Calculated properties

α-cristobalite SiO2(101) with 4.9 single silanols per nm², band of the bend of OH bonded to Si (mixed with the Si-O stretch of OH bonded to Si; motion of the slab's own bonds; the higher in wavenumber of 2 such; one mode per cell) at the reacting site after the step Mg-O-H* + HfCl4 → Mg-O-HfCl3* + HCl (earlier: MgCp2 binds at O-H and loses Cp as CpH, then H2O replaces the grafted group's Cp with OH, releasing CpH), 1.6 nm² cell | r2SCAN+rVV10 (remark: such values missed their lab check in r2SCAN+rVV10; the product may have lower forms) | ν̃_harm 965 cm⁻¹